Calculated properties

Li₃Al₂CrO₆ (lithium aluminum chromium oxide) in #12; r²SCAN+U; volume: 8.3 Å³ per atom
C22H36MnN6O12 in P-1; r²SCAN+rVV10; elastic constant (C44): 8.8 GPa; elastic constant (C55): 5.9 GPa; elastic constant (C66): 4.6 GPa; elastic constant (C14): 0.0 GPa; elastic constant (C15): -0.7 GPa; elastic constant (C16): -0.2 GPa
K₃Pm₂TmTe₆ (potassium promethium thulium telluride) in #12; r²SCAN+rVV10; distance to the next valence band: 0.00 eV
LiNi₂Si (lithium nickel silicide) in #225; r²SCAN; states at the Fermi level per eV per atom of its element (Ni 3d): 0.72; states at the Fermi level per eV per atom of its element (Si 3p): 0.44